[hybrid DFT (HSE06)] Y3Al5O12 garnet, K substituting for Al, on the 16a site with 6 O neighbours at a mean 1.92 Å (remark: a lower state may be missing): zero phonon line (electron capture at charge -1) = 4.70 eV, relaxation energy (electron capture at charge -1) = 1.49 eV, mean phonon energy (electron capture at charge -1) = 68 meV, lower bound on the Huang Rhys factor (electron capture at charge -1) = 21.8, classical barrier to nonradiative capture (electron capture at charge -1) = 1.74 eV, emission peak if radiative (electron capture at charge -1) = 3.21 eV
[hybrid DFT (HSE06)] 3R-MoS2, Au substituting for Mo (remark: a charge may not be stable): zero phonon line (hole capture at charge -2) = 1.10 eV, relaxation energy (hole capture at charge -2) = 0.05 eV, emission peak if radiative (hole capture at charge -2) = 1.05 eV, emission width at 300 K (hole capture at charge -2) = 0.12 eV